[DFT-PBE] titanium cobalt germanide TiCo₆Ge₆ (P6/mmm, hexagonal): density = 8.214 g/cm³, mean distance to the nearest neighbour = 2.447 Å, lattice constant a = 5.033 Å, lattice constant c = 7.714 Å, mean distance from the Ti site to its 20 nearest neighbours = 3.028 Å
[DFT (r2SCAN)] intermetallic Ni₃In₂Bi₂ (C2/m, monoclinic), +1.5% biaxial strain parallel to (100): density of states within about 0.2 eV of the Fermi level = 0.506 states/eV per atom, energy relative to the unstrained cell = 3.100 meV/atom, mean in-plane stress, positive in tension = 1.619 GPa